First-principles data

gaseous NH2Br⁻, doublet, in loosely held pieces, anion of: bromoamine / ωB97X-D3(BJ) / distance between the closest pair of nitrogen and hydrogen atoms: 1.027 Å / r(N-Br): 3.524 Å